DFT results

lutetium monosilicide (Cmcm), (101)-oriented single crystal, current direction [10-1], completely diffuse boundary scattering at the surfaces by r²SCAN + a Boltzmann size-effect model (remark: not checked against measurements; its bulk resistivity comes from a calculation that missed its lab check) -> square-wire resistivity at 295 K (5 nm wide) 91.0 μΩ cm, square-wire resistivity at 295 K (10 nm wide) 62.3 μΩ cm, square-wire resistivity at 295 K (20 nm wide) 47.3 μΩ cm
Heusler InCu2Sc, (111) surface orientation, in-plane transport direction orthogonal to [10-1], no grain boundaries, purely diffuse surface scattering by r²SCAN + a Boltzmann size-effect model (remark: not checked against measurements; its bulk resistivity comes from a calculation that missed its lab check) -> square-wire resistivity at 295 K (5 nm wide) 41.3 μΩ cm, square-wire resistivity at 295 K (10 nm wide) 27.5 μΩ cm, square-wire resistivity at 295 K (20 nm wide) 20.5 μΩ cm
fcc copper, Fuchs–Sondheimer p = 0, no grain-boundary scattering, averaged over orientations by PBEsol + a Boltzmann size-effect model (remark: not checked against measurements) -> square-wire resistivity at 295 K (5 nm wide) 14.4 μΩ cm, square-wire resistivity at 295 K (10 nm wide) 8.03 μΩ cm, square-wire resistivity at 295 K (20 nm wide) 4.81 μΩ cm, square-wire resistivity at 295 K (50 nm wide) 2.85 μΩ cm
Mg2Cu (Fddd), (101) top surface, current along [010], single crystal with fully diffuse surfaces, with a the shortest axis and c the longest by r²SCAN + a Boltzmann size-effect model (remark: not checked against measurements; its bulk resistivity comes from a calculation that missed its lab check) -> square-wire resistivity at 295 K (5 nm wide) 37.5 μΩ cm, square-wire resistivity at 295 K (10 nm wide) 22.0 μΩ cm, square-wire resistivity at 295 K (20 nm wide) 14.1 μΩ cm
Pt2MgCa2 (Immm), Fuchs–Sondheimer p = 0, no grain-boundary scattering, averaged over orientations by RPBE + a Boltzmann size-effect model (remark: not checked against measurements; its bulk resistivity comes from a calculation that missed its lab check) -> square-wire resistivity at 295 K (5 nm wide) 41.6 μΩ cm, square-wire resistivity at 295 K (10 nm wide) 25.5 μΩ cm, square-wire resistivity at 295 K (20 nm wide) 17.3 μΩ cm, square-wire resistivity at 295 K (50 nm wide) 12.3 μΩ cm
hexagonal palladium silicide, (10-10)-oriented single crystal, current direction [0001], completely diffuse boundary scattering at the surfaces by r²SCAN + a Boltzmann size-effect model (remark: not checked against measurements; its bulk resistivity comes from a calculation that missed its lab check; the phonons aren't converged) -> square-wire resistivity at 295 K (5 nm wide) 44.0 μΩ cm, square-wire resistivity at 295 K (10 nm wide) 31.2 μΩ cm, square-wire resistivity at 295 K (20 nm wide) 24.5 μΩ cm
γ-Ni3Mo, top-surface normal (111), J in the surface plane, J ⊥ [10-1], single crystal, p = 0, b > a setting by r²SCAN + a Boltzmann size-effect model (remark: not checked against measurements; its bulk resistivity comes from a calculation that missed its lab check) -> square-wire resistivity at 295 K (5 nm wide) 37.8 μΩ cm, square-wire resistivity at 295 K (10 nm wide) 29.3 μΩ cm, square-wire resistivity at 295 K (20 nm wide) 25.0 μΩ cm
tetragonal yttrium dicarbide, (100) surface orientation, in-plane transport direction orthogonal to [010], no grain boundaries, purely diffuse surface scattering by r²SCAN + a Boltzmann size-effect model (remark: not checked against measurements; its bulk resistivity comes from a calculation that missed its lab check) -> square-wire resistivity at 295 K (5 nm wide) 22.4 μΩ cm, square-wire resistivity at 295 K (10 nm wide) 16.0 μΩ cm, square-wire resistivity at 295 K (20 nm wide) 12.9 μΩ cm
PdIn (Pm-3m), averaged over orientations, single crystal with fully diffuse surfaces by RPBE + a Boltzmann size-effect model (remark: not checked against measurements; its bulk resistivity comes from a calculation that missed its lab check) -> square-wire resistivity at 295 K (5 nm wide) 36.9 μΩ cm, square-wire resistivity at 295 K (10 nm wide) 27.5 μΩ cm, square-wire resistivity at 295 K (20 nm wide) 23.0 μΩ cm, square-wire resistivity at 295 K (50 nm wide) 20.5 μΩ cm
HfNi2Si2 (I4/mmm), (111) top surface, current in that plane and perpendicular to [1-10], single crystal with fully diffuse surfaces by r²SCAN + a Boltzmann size-effect model (remark: not checked against measurements; its bulk resistivity comes from a calculation that missed its lab check) -> square-wire resistivity at 295 K (5 nm wide) 22.0 μΩ cm, square-wire resistivity at 295 K (10 nm wide) 15.3 μΩ cm, square-wire resistivity at 295 K (20 nm wide) 11.9 μΩ cm
Cu3Mg2Si (P63/mmc), (11-20) surface orientation, in-plane transport direction orthogonal to [0001], no grain boundaries, purely diffuse surface scattering by r²SCAN + a Boltzmann size-effect model (remark: not checked against measurements; its bulk resistivity comes from a calculation that missed its lab check) -> square-wire resistivity at 295 K (5 nm wide) 58.3 μΩ cm, square-wire resistivity at 295 K (10 nm wide) 33.3 μΩ cm, square-wire resistivity at 295 K (20 nm wide) 20.9 μΩ cm
Ni4YB (P6/mmm), Fuchs–Sondheimer p = 0, no grain-boundary scattering, averaged over orientations by PBEsol + a Boltzmann size-effect model (remark: not checked against measurements; its bulk resistivity comes from a calculation that missed its lab check) -> square-wire resistivity at 295 K (5 nm wide) 62.0 μΩ cm, square-wire resistivity at 295 K (10 nm wide) 41.9 μΩ cm, square-wire resistivity at 295 K (20 nm wide) 31.6 μΩ cm, square-wire resistivity at 295 K (50 nm wide) 25.7 μΩ cm
half-Heusler SnAuMg, Fuchs–Sondheimer p = 0, no grain-boundary scattering, averaged over orientations by RPBE + a Boltzmann size-effect model (remark: not checked against measurements; its bulk resistivity comes from a calculation that missed its lab check) -> square-wire resistivity at 295 K (5 nm wide) 34.5 μΩ cm, square-wire resistivity at 295 K (10 nm wide) 21.8 μΩ cm, square-wire resistivity at 295 K (20 nm wide) 15.4 μΩ cm, square-wire resistivity at 295 K (50 nm wide) 11.6 μΩ cm
beta1-ZnNi, (110)-oriented single crystal, current direction [001], completely diffuse boundary scattering at the surfaces by r²SCAN + a Boltzmann size-effect model (remark: not checked against measurements; its bulk resistivity comes from a calculation that missed its lab check) -> square-wire resistivity at 295 K (5 nm wide) 14.9 μΩ cm, square-wire resistivity at 295 K (10 nm wide) 8.75 μΩ cm, square-wire resistivity at 295 K (20 nm wide) 5.60 μΩ cm
Pt7Li (Fm-3m), (110) surface orientation, in-plane transport direction orthogonal to [1-10], no grain boundaries, purely diffuse surface scattering by r²SCAN + a Boltzmann size-effect model (remark: not checked against measurements; its bulk resistivity comes from a calculation that missed its lab check) -> square-wire resistivity at 295 K (5 nm wide) 24.8 μΩ cm, square-wire resistivity at 295 K (10 nm wide) 17.9 μΩ cm, square-wire resistivity at 295 K (20 nm wide) 14.4 μΩ cm
C40 VSi2 (P6222), (0001) top surface, current in that plane and perpendicular to [11-20], single crystal with fully diffuse surfaces by r²SCAN + a Boltzmann size-effect model (remark: not checked against measurements; its bulk resistivity comes from a calculation that missed its lab check) -> square-wire resistivity at 295 K (5 nm wide) 103 μΩ cm, square-wire resistivity at 295 K (10 nm wide) 85.9 μΩ cm, square-wire resistivity at 295 K (20 nm wide) 77.5 μΩ cm
Cd2Lu (P6/mmm), (0001) surface orientation, in-plane transport direction orthogonal to [11-20], no grain boundaries, purely diffuse surface scattering by PBEsol + a Boltzmann size-effect model (remark: not checked against measurements; its bulk resistivity comes from a calculation that missed its lab check; the phonons aren't converged; the lattice has imaginary phonons at 295 K in one or more functionals) -> square-wire resistivity at 295 K (5 nm wide) 44.2 μΩ cm, square-wire resistivity at 295 K (10 nm wide) 30.6 μΩ cm, square-wire resistivity at 295 K (20 nm wide) 23.8 μΩ cm
CdCu2 Laves phase (P63/mmc), Fuchs–Sondheimer p = 0, no grain-boundary scattering, averaged over orientations by r²SCAN + spin-orbit coupling + a Boltzmann size-effect model (remark: not checked against measurements; its bulk resistivity comes from a calculation that missed its lab check) -> square-wire resistivity at 295 K (5 nm wide) 26.3 μΩ cm, square-wire resistivity at 295 K (10 nm wide) 16.7 μΩ cm, square-wire resistivity at 295 K (20 nm wide) 11.8 μΩ cm, square-wire resistivity at 295 K (50 nm wide) 8.83 μΩ cm
NbRh (Pmma), (011) top surface, current in that plane and perpendicular to [01-1], single crystal with fully diffuse surfaces by PBEsol + a Boltzmann size-effect model (remark: not checked against measurements; its bulk resistivity comes from a calculation that missed its lab check; the lattice has imaginary phonons at 295 K in one or more functionals) -> square-wire resistivity at 295 K (5 nm wide) 72.1 μΩ cm, square-wire resistivity at 295 K (10 nm wide) 60.4 μΩ cm, square-wire resistivity at 295 K (20 nm wide) 54.6 μΩ cm
AlTiAu2 (Fm-3m), (110)-oriented single crystal, current direction [1-10], completely diffuse boundary scattering at the surfaces by RPBE + a Boltzmann size-effect model (remark: not checked against measurements; its bulk resistivity comes from a calculation that missed its lab check; the lattice has imaginary phonons at 295 K in one or more functionals) -> square-wire resistivity at 295 K (5 nm wide) 77.4 μΩ cm, square-wire resistivity at 295 K (10 nm wide) 63.4 μΩ cm, square-wire resistivity at 295 K (20 nm wide) 57.1 μΩ cm
LuPd2Si2 (I4/mmm), averaged over orientations, single crystal with fully diffuse surfaces by r²SCAN + spin-orbit coupling + a Boltzmann size-effect model (remark: not checked against measurements; its bulk resistivity comes from a calculation that missed its lab check) -> square-wire resistivity at 295 K (5 nm wide) 43.3 μΩ cm, square-wire resistivity at 295 K (10 nm wide) 30.7 μΩ cm, square-wire resistivity at 295 K (20 nm wide) 24.3 μΩ cm, square-wire resistivity at 295 K (50 nm wide) 20.6 μΩ cm
Al2Pd (Fm-3m), Fuchs–Sondheimer p = 0, no grain-boundary scattering, averaged over orientations by r²SCAN + a Boltzmann size-effect model (remark: not checked against measurements; its bulk resistivity comes from a calculation that missed its lab check) -> square-wire resistivity at 295 K (5 nm wide) 21.5 μΩ cm, square-wire resistivity at 295 K (10 nm wide) 13.8 μΩ cm, square-wire resistivity at 295 K (20 nm wide) 9.92 μΩ cm, square-wire resistivity at 295 K (50 nm wide) 7.63 μΩ cm
o-RuScSi, (010) surface orientation, in-plane transport direction orthogonal to [100], no grain boundaries, purely diffuse surface scattering by r²SCAN + a Boltzmann size-effect model (remark: not checked against measurements; its bulk resistivity comes from a calculation that missed its lab check) -> square-wire resistivity at 295 K (5 nm wide) 89.1 μΩ cm, square-wire resistivity at 295 K (10 nm wide) 78.5 μΩ cm, square-wire resistivity at 295 K (20 nm wide) 73.5 μΩ cm
RuSb (Pnma), Fuchs–Sondheimer p = 0, no grain-boundary scattering, averaged over orientations by RPBE + a Boltzmann size-effect model (remark: not checked against measurements; its bulk resistivity comes from a calculation that missed its lab check) -> square-wire resistivity at 295 K (5 nm wide) 108 μΩ cm, square-wire resistivity at 295 K (10 nm wide) 93.4 μΩ cm, square-wire resistivity at 295 K (20 nm wide) 86.7 μΩ cm, square-wire resistivity at 295 K (50 nm wide) 82.9 μΩ cm
tetragonal Mo5Si3 (I4/mcm), (111) top surface, current along [10-1], single crystal with fully diffuse surfaces by r²SCAN + a Boltzmann size-effect model (remark: not checked against measurements; its bulk resistivity comes from a calculation that missed its lab check) -> square-wire resistivity at 295 K (5 nm wide) 76.3 μΩ cm, square-wire resistivity at 295 K (10 nm wide) 58.0 μΩ cm, square-wire resistivity at 295 K (20 nm wide) 49.2 μΩ cm
Heusler SnCuRh2 (Fm-3m), (001) surface orientation, in-plane transport direction orthogonal to [110], no grain boundaries, purely diffuse surface scattering by r²SCAN + a Boltzmann size-effect model (remark: not checked against measurements; its bulk resistivity comes from a calculation that missed its lab check) -> square-wire resistivity at 295 K (5 nm wide) 34.4 μΩ cm, square-wire resistivity at 295 K (10 nm wide) 19.7 μΩ cm, square-wire resistivity at 295 K (20 nm wide) 12.1 μΩ cm
D022 vanadium trialuminide (I4/mmm), D0_22 phase, single-crystalline, specularity parameter p = 0, average over crystal orientations by RPBE + a Boltzmann size-effect model (remark: not checked against measurements; its bulk resistivity comes from a calculation that missed its lab check) -> square-wire resistivity at 295 K (5 nm wide) 213 μΩ cm, square-wire resistivity at 295 K (10 nm wide) 130 μΩ cm, square-wire resistivity at 295 K (20 nm wide) 85.5 μΩ cm, square-wire resistivity at 295 K (50 nm wide) 56.9 μΩ cm
theta-CuAl2 (I4/mcm), averaged over orientations, single crystal with fully diffuse surfaces by r²SCAN + a Boltzmann size-effect model (remark: not checked against measurements; its bulk resistivity comes from a calculation that missed its lab check) -> square-wire resistivity at 295 K (5 nm wide) 21.2 μΩ cm, square-wire resistivity at 295 K (10 nm wide) 13.3 μΩ cm, square-wire resistivity at 295 K (20 nm wide) 9.29 μΩ cm, square-wire resistivity at 295 K (50 nm wide) 6.88 μΩ cm
Cu2La (P6/mmm), (0001) surface orientation, in-plane transport direction orthogonal to [11-20], no grain boundaries, purely diffuse surface scattering by r²SCAN + a Boltzmann size-effect model (remark: not checked against measurements; its bulk resistivity comes from a calculation that missed its lab check) -> square-wire resistivity at 295 K (5 nm wide) 34.0 μΩ cm, square-wire resistivity at 295 K (10 nm wide) 24.9 μΩ cm, square-wire resistivity at 295 K (20 nm wide) 20.4 μΩ cm
Ni2LuSi2 (I4/mmm), Fuchs–Sondheimer p = 0, no grain-boundary scattering, averaged over orientations by r²SCAN + a Boltzmann size-effect model (remark: not checked against measurements; its bulk resistivity comes from a calculation that missed its lab check) -> square-wire resistivity at 295 K (5 nm wide) 38.4 μΩ cm, square-wire resistivity at 295 K (10 nm wide) 27.8 μΩ cm, square-wire resistivity at 295 K (20 nm wide) 22.5 μΩ cm, square-wire resistivity at 295 K (50 nm wide) 19.4 μΩ cm
Mo3Al8 (C2/m), (111) surface orientation, in-plane transport direction orthogonal to [1-10], no grain boundaries, purely diffuse surface scattering by r²SCAN + a Boltzmann size-effect model (remark: not checked against measurements; its bulk resistivity comes from a calculation that missed its lab check; it has a gap in HSE06, so may be no metal) -> square-wire resistivity at 295 K (5 nm wide) 1220 μΩ cm, square-wire resistivity at 295 K (10 nm wide) 742 μΩ cm, square-wire resistivity at 295 K (20 nm wide) 489 μΩ cm
C15 CaAl2 (Fd-3m), Fuchs–Sondheimer p = 0, no grain-boundary scattering, averaged over orientations by RPBE + a Boltzmann size-effect model (remark: not checked against measurements; its bulk resistivity comes from a calculation that missed its lab check) -> square-wire resistivity at 295 K (5 nm wide) 33.2 μΩ cm, square-wire resistivity at 295 K (10 nm wide) 21.7 μΩ cm, square-wire resistivity at 295 K (20 nm wide) 16.0 μΩ cm, square-wire resistivity at 295 K (50 nm wide) 12.7 μΩ cm